DFT results

tetragonal Sc2TcGe2 (P4/mbm) / DFT-r2SCAN / magnetic moment: 0.0 μB per atom
cubic LiPdAl2 (Fm-3m) / DFT-r2SCAN / magnetic moment: 0.0 μB per atom
monoclinic Pd4AuB (C2/c) / DFT-r2SCAN / magnetic moment: 0.0 μB per atom
orthorhombic Y3Cu5 (Cmcm) / DFT-r2SCAN / magnetic moment: 0.0 μB per atom